Simulation summary

ordered In0.75Ga0.25Sb [P-43m] was studied in DFT (PBE), where its calculated density equals 5.368 g cm⁻³, its mean distance to the closest neighbouring atom equals 2.780 Å, its a equals 6.533 Å, its mean In–neighbor distance (4 nearest neighbors) equals 2.863 Å and its mean Ga–neighbor distance (4 nearest neighbors) equals 2.730 Å. Within DFT (PBEsol), Ga3AlIn4P4As4 [P1] is found to have a calculated density of 4.847 g cm⁻³, a mean distance to the closest neighbouring atom of 2.444 Å, an a of 7.074 Å, a b-axis lattice constant of 7.075 Å, a lattice constant c of 8.139 Å and a mean Ga–neighbor distance (4 nearest neighbors) of 2.429 Å. CaHfS3 (calcium hafnium sulfide) [R32] was studied in DFT (PBE), where its calculated density equals 4.412 g cm⁻³, its mean distance to the closest neighbouring atom equals 2.599 Å, its a equals 6.780 Å, its lattice constant c equals 17.85 Å and its mean Hf–neighbor distance (6 nearest neighbors) equals 2.568 Å. Zr2CaSrO6 [I-42m] was studied in DFT (PBE), where its calculated density equals 4.887 g cm⁻³, its mean distance to the closest neighbouring atom equals 2.191 Å, its a equals 5.748 Å, its lattice constant c equals 8.354 Å and its mean Zr–neighbor distance (6 nearest neighbors) equals 2.101 Å. NbTaHfSr3O9 [Amm2] was studied in DFT (r2SCAN), where its calculated density equals 7.099 g cm⁻³, its mean distance to the closest neighbouring atom equals 2.182 Å, its a equals 4.053 Å, its b-axis lattice constant equals 5.753 Å, its lattice constant c equals 17.24 Å and its mean Nb–neighbor distance (6 nearest neighbors) equals 2.037 Å. Sr2SbVO6 [Amm2] was studied in DFT (PBEsol), where its calculated density equals 4.811 g cm⁻³, its mean distance to the closest neighbouring atom equals 1.991 Å, its a equals 6.114 Å, its b-axis lattice constant equals 3.713 Å, its lattice constant c equals 13.50 Å and its mean Sr–neighbor distance (7 nearest neighbors) equals 2.564 Å. Y3LaO4I4 [I4mm] was studied in PBE+D3(BJ), where its calculated density equals 5.652 g cm⁻³, its mean distance to the closest neighbouring atom equals 2.624 Å, its a equals 5.615 Å, its lattice constant c equals 18.22 Å, its mean La–neighbor distance (4 nearest neighbors) equals 2.375 Å and its mean Y–neighbor distance (4 nearest neighbors) equals 2.247 Å. AlB2-type chromium diboride was studied in DFT (PBEsol), where its calculated density equals 5.521 g cm⁻³, its mean distance to the closest neighbouring atom equals 1.888 Å and its mean Cr–neighbor distance (12 nearest neighbors) equals 2.247 Å. In experiments on it, the density is 5.2 g/cm³ (ceramic, bulk density).